- S7SeSn2Ta2 (P3m1, trigonal), Sb-for-S substitution (Sb_S) (site 1 of 7), 1 in every 28 substituted: rVV10 density of states within about 0.4 eV of the Fermi level 0.382 states/eV per atom
- Fe2MnNi3 (P4/mmm, tetragonal), Cu-for-Ni substitution (Cu_Ni) (site 3 of 4), Cu doping level: 8.33%: WC density of states within about 0.4 eV of the Fermi level 0.979 states/eV per atom, spin polarisation near the Fermi level 0.41 %, net spin moment of the cell 32.15 μB, largest spin moment on one atom 2.620 μB
- CNbRu (P4/nmm, tetragonal): DFT (r2SCAN) elastic constant C33 514.2 GPa, elastic constant C44 154.3 GPa, Poisson's ratio (Hill average) 0.252, longitudinal speed of sound in a polycrystal 7.452 km/s, transverse speed of sound in a polycrystal 4.290 km/s, elastic Debye temperature 615.0 K
- Ba3Hf2MoO9 (P-3m1), neutral O vacancy (next to 1 Hf and 1 Mo), 30-atom cell, from the pure elements: DFT (r2SCAN) (remark: doubtful) formation energy 5.75 eV
- Ba5Pd2Sn (Fmmm, orthorhombic), K-for-Ba substitution (K_Ba) (site 3 of 3), 1 in every 20 substituted: DFT (r2SCAN) (remark: doubtful: the moment doesn't fit the electron count, so bands are partly filled on this k-mesh) computed gap between filled and empty levels 0.000 eV
- Mg12In3Bi (P4/mmm): DFT (r2SCAN) lattice constant a 4.478 Å, lattice constant c 18.07 Å
- Al2Ga2In3P7 (R3m, rhombohedral), neutral Ga vacancy defect (Vac_Ga) (site 1 of 2), supercell size: 42 atoms, reference: pure elements: DFT (r2SCAN) (remark: doubtful) formation energy 3.77 eV
- CoFe9MnPt (P4mm, tetragonal), Al-for-Fe substitution (Al_Fe) (site 2 of 6), 1 in every 18 substituted: r2SCAN+rVV10 density of states within about 0.4 eV of the Fermi level 0.563 states/eV per atom, spin polarisation near the Fermi level -46.38 %, largest spin moment on one atom 3.368 μB
- Nb4GeC2Sb (P-6m2), Ga substituting for Ge, 1 in 4: mBEEF (remark: doubtful: it includes the strain energy of another functional's geometry) substitution energy 0.06 eV
- FeSi, (110) slab, ~14 Å thick, outermost Fe replaced by Mn: DFT (PBEsol) net magnetic moment 0.20 μB per atom
- CHfNZr (I-4m2, tetragonal), neutral Hf vacancy defect (Vac_Hf) (next to 4 C and 2 N), simulation box of 32 atoms: DFT (r2SCAN) mean outward shift of the defect site's first shell of neighbours 0.096 Å, largest shift of a host atom 0.144 Å
- chalcopyrite AlCuS2, Zr-for-Al substitution (Zr_Al), 1 in every 10 substituted: hybrid DFT (HSE06) lattice constant a 5.338 Å, lattice constant c 10.65 Å, mean distance from the doped site to its 4 nearest neighbours 2.476 Å, change in volume per atom 1.586 %
- Sc5SiTe5 (P-1, triclinic), neutral Sc-on-Te antisite defect (Sc_Te) (site 1 of 3), supercell size: 33 atoms, reference: pure elements: MACE-MPA-0 (machine-learned potential) formation energy 2.17 eV
- AsPtSb(001) (P2_13, cubic), 12.4 Å slab: DFT (PBEsol) ionization potential 4.82 eV
- CoGe4Pt2(010) (C2/m, monoclinic), 8.3 Å slab: rev-vdW-DF2 work function 4.73 eV
- Ba2CuIrOS5 (Cm, monoclinic): DFT (LDA) (remark: doubtful) density of states within about 0.4 eV of the Fermi level 0.514 states/eV per atom
- cotunnite HfO2 (Pnma), Pb substituting for Hf, 1 in 8: DFT (r2SCAN) substitution energy 8.91 eV
- STeW (Pmma, orthorhombic), freestanding sheet, 3-layer stack: HSE12 electron affinity 3.62 eV
- FeIr3 (Pm-3m): rev-vdW-DF2 density of states within about 0.4 eV of the Fermi level 1.300 states/eV per atom, spin polarisation near the Fermi level 17.74 %, largest spin moment on one atom 2.574 μB
- PdTa (P4/nmm, tetragonal), Y-for-Pd substitution (Y_Pd), 1 in every 16 substituted: optB88-vdW density of states within about 0.4 eV of the Fermi level 0.718 states/eV per atom
- CSi (P3m1, trigonal), Cl-for-C substitution (Cl_C) (site 2 of 5), 1 in every 20 substituted: DFT (r2SCAN) (remark: doubtful: the cell, or its vacuum, may be too small for this result) mean distance from the doped site to its 4 nearest neighbours 2.371 Å
- YPdAs (Pnma), (100) surface, 13.9 Å film: DFT (r2SCAN) surface energy 1.46 J/m²
- Ba2In2O5 (C2/m), K substituting for Ba, 25% K: hybrid DFT (HSE06) lattice constant a 11.79 Å, lattice constant b 4.306 Å, lattice constant c 6.375 Å, mean distance from the doped site to its 7 nearest neighbours 2.897 Å, change in volume per atom -1.392 %
- HgMg5O6 (C2/m, monoclinic): rev-vdW-DF2 mean electron effective mass 0.32 electron masses